Simulation summary

HSE predicts that W incorporated on the Pb sublattice in orthorhombic lead zirconate (No. 55) (on the 4h site with 8 O neighbours at a mean 2.73 Å) (remark: this charge state isn't settled) has a shortest W–O bond length, q = +4 of 1.83 Å, an off-center displacement of W (charge state +4) of 0.51 Å, a shortest W–O bond length, q = +2 of 2.01 Å, an off-center displacement of W (charge state +2) of 0.74 Å, a shortest W–O bond length, q = -1 of 2.04 Å and an off-center displacement of W (charge state -1) of 1.32 Å.
HSE gives W at an interstitial site in ordered inverse spinel zinc orthostannate (No. 91) (remark: the guest may have taken a host atom's site; this charge state isn't settled) a shortest W–O bond length, q = +6 of 1.81 Å, a shortest W–O bond length, q = +5 of 1.88 Å and a shortest W–O bond length, q = +4 of 1.95 Å.